{"formula": "the gas-phase dissociation NbF3Cl2⁺ → NbF3Cl + Cl⁺", "xc": "ωB97M-V//ωB97X-D3(BJ)", "remark": "not checked against measurements", "dissociation energy at 0 K [eV]": 5.43}
{"formula": "gaseous Ni(CNMe)", "case": "name: (methyl isocyanide)nickel", "xc": "ωB97M-V without VV10//ωB97X-D3(BJ)", "remark": "not checked against measurements", "electronic contribution to the mean static polarizability [Å^3]": 11.7}
{"formula": "SiH4 on α-quartz SiO2(0001) with 9.7 F per nm²", "case": "coverage 0.70 per nm², intact", "xc": "r2SCAN+rVV10", "net QTAIM charge of the adsorbate [e]": 0.02, "vacuum level shift upon adsorption [eV]": -0.02}
{"formula": "AlCaPt", "sg": "Pnma", "case": "r2SCAN structure, axes b < a < c", "xc": "PBEsol + Boltzmann transport with a constant mean free path", "remark": "the same calculation in r2SCAN missed its lab check; the mean Hall coefficient's sign depends on the scattering that is assumed; so anisotropic that a polycrystal's value can lie far from the mean", "weak-field ordinary Hall coefficient at 295 K with the magnetic field along the a axis [×10⁻¹⁰ m³/C]": 0.624, "ordinary Hall effect (OHE) coefficient in a weak b-axis magnetic field at 295 K (negative for electrons) [×10⁻¹⁰ m³/C]": -3.55, "initial slope dρ_H/dB of the ordinary Hall resistivity at 295 K for B ∥ c (negative if electron-like) [×10⁻¹⁰ m³/C]": 1.79, "ordinary RH at 295 K (low-field limit, directional average, negative if electron-like) [×10⁻¹⁰ m³/C]": -0.379}
{"formula": "O vacancy with 2 added H atoms near the amorphous HfO2/amorphous InGa3Zn2O8 interface", "case": "1.4 Å into the amorphous InGa3Zn2O8 from interface 1", "xc": "hybrid DFT (HSE06)", "remark": "one site in one model; includes a wider rearrangement of the stack; the passivant doesn't stay bonded at the defect; not checked against measurements", "energy required to remove 2 H as free atoms, with the charge staying at 0 [eV]": 4.09}
{"formula": "TiO2 in the rutile structure with Mg on 1 of the Ti sites and 1 O site left vacant in 8 formula units", "case": "lowest arrangement found, (110) film clamped to the lattice of MoO2, space group P1, the ideal rutile cell's axes a ≤ b", "xc": "DFT-LDA", "remark": "not checked against measurements; for one orientation of the dopants", "lattice parameter a [angstrom]": 4.733, "b-axis length [angstrom]": 4.747, "cell length c [angstrom]": 2.758, "V_cell/Z [Å^3]": 30.99, "maximum deviation of the cell angles from 90° [deg]": 0.3}
{"formula": "electron-impact fragmentation of InH(OH2) gas into the anion InH⁻ and the cation H2O⁺", "xc": "PBE0-D3(BJ)//ωB97X-D3(BJ)", "remark": "not checked against measurements", "thermodynamic threshold (T = 0 K) [eV]": 12.31}
{"formula": "an interstitial N2 molecule in amorphous In-Zn oxide (In:Zn = 1:5)", "case": "at a site beside a void where it rests at charge 0 as an N2 molecule, with N bonded to Zn at 2.33 Å, Zn at 2.47 Å, and N bonded to Zn at 2.40 Å, Zn at 2.45 Å, Fermi level at the conduction band minimum, against N2 gas", "xc": "hybrid DFT (HSE06)", "remark": "a learned potential made the glass; not checked against measurements; without dispersion; one site in one model", "formation energy in charge state 0 [eV]": 2.59}